Computed values

LaCr2As2 (space group I4/mmm, tetragonal) by r²SCAN+rVV10 => largest atomic moment 3.16 μB, magnetisation 0.00 T, size of the spin polarisation at Fermi level 0.00 %, lead of parallel spins over the best other order -352.8 meV per magnetic atom
RuSF2 (space group P21/m, monoclinic) by r²SCAN+rVV10 (remark: the magnetic order is undecided) => largest atomic moment 0.40 μB, magnetisation 0.10 T, size of the spin polarisation at Fermi level 69 %, lead of parallel spins over the best other order 1 meV per magnetic atom
Ru2FeAl (space group Fm-3m) by r2SCAN meta-GGA => shear modulus 130 GPa, Young's modulus 329 GPa
LaMg2TaO6 (space group P21) by r2SCAN meta-GGA => shear modulus 66 GPa, Young's modulus 173 GPa
ZnGaPO (space group Pna21, orthorhombic) by r²SCAN+rVV10 => formation energy -0.97 eV per atom
Mn4Al2B4PoO12 (space group I-42m, tetragonal) by r²SCAN+U => weak magnetisation μ0M 36.6 mT
Ni2FeO2(BO3) (space group Cmcm, orthorhombic) by r²SCAN+U => largest atomic moment 3.96 μB, magnetisation 0.00 T, lead of parallel spins over the best other order -68.9 meV per magnetic atom
Ag3GaI4 (space group Cm, monoclinic) by r²SCAN+rVV10 => computed least direct gap 1.75 eV